Computed values

compound & case & method & shortest bond from adsorbate Co to surface Co [angstrom] & shortest C-Co distance (adsorbate C, surface Co) [angstrom] & shortest N-Co distance (adsorbate N, surface Co) [angstrom] & maximum Co–N bond distance in the adsorbate [angstrom] & maximum C–N bond distance in the adsorbate [angstrom] & length of the C–C bond in the adsorbed state [angstrom] \\
\hline
Co(CH3NC(CH3)NCH2)(Me-amd) adsorbed on Co(0001) & Me-amd: N,N'-dimethylacetamidinate & rev-vdW-DF2 & 2.37 & 2.02 & 1.95 & 1.97 & 1.47 & 1.51 \\